triclinic (H₃O)K₃(HSO₄)₄ (No. 1)
functional: G₀W₀@r2SCAN
calculated Eg,dir − Eg (G0W0, no excitonic effects): 0.00 eV

triclinic Mn₂Se₂S (No. 2)
functional: DFT (r2SCAN)
mean atomic volume: 20.4 Å3/atom

monoclinic KCoSi₂O₆ (No. 15), no spin
functional: DFT (r2SCAN)
mean atomic volume: 10.7 Å3/atom

monoclinic calcium metaborate (No. 15)
functional: a learned potential, harmonic, on a structure that the potential relaxed and DFT didn't
wavenumber of the lowest-lying q = 0 optical phonon computed with an ML potential (negative for an unstable mode): 116 cm-1
highest Γ-point phonon frequency without LO-TO splitting (machine-learning potential): 1516 cm-1
MLIP-predicted frequency of the softest cell-doubling mode (negative for an unstable mode): 72 cm-1
largest imaginary phonon frequency from a machine-learning potential (given as negative, 0 if none): 0 cm-1
maximum phonon frequency (machine-learning potential): 1647 cm-1
average phonon frequency from a machine-learning interatomic potential: 599 cm-1

orthorhombic yttrium sulfide (No. 70)
functional: DFT (r2SCAN)
mass per unit volume: 3.49 g/cm^3
energy relative to competing phases: 14 meV atom⁻¹
cohesion energy: 5.82 eV/atom
experiment: Y2S3 (P21/m): cohesive energy 5.91 eV per atom (heats of formation); Y2S3 (monoclinic, P21/m): density 3.91 g/cm³

hexagonal AgAlAsCl₇ (No. 186)
functional: r2SCAN+D4
magnetic moment: 0.00 μB per atom

defect chalcopyrite CdAl2Te4 (I-4)
functional: an optimally tuned hybrid (PBE-based)
tuned fraction of short-range exact exchange: 34.5 %
Wannier spread Ω of the orbital used for tuning: 3.46 Å²

hexagonal dinickel germanide (No. 189)
functional: DFT (r2SCAN)
mass per unit volume: 9.01 g/cm^3
energy relative to competing phases: 6 meV atom⁻¹
cohesion energy: 4.65 eV/atom
D(EF): 0.32 per eV per atom